First-principles data

Mo(110)-(2×1) with 0.5 ML of O in threefold hollow sites, Cl atom (bonded to 3 Mo of the surface; one of 2 alike) of reacted TiCl4 (split into Cl2Ti (on Mo and O) and 2 × Cl (on Mo)), coverage 0.89 per nm² | PBEsol ΔSCF on r²SCAN+rVV10 geometries (remark: its lab check passed, but had no case like this; other products may be lower) | binding energy of the Cl 2p3/2 photoemission line (zero at the Fermi level, calibrated using one measured line): 199.01 eV
CHCHCHCCH adspecies on the Si termination of NiSi2(111) | rev-vdW-DF2 | net Bader charge of the adsorbate: -2.24 e | work function change upon adsorption at one adsorbate per 1.15 nm²: -0.37 eV | maximum harmonic vibrational wavenumber of the adsorbate: 3031 cm-1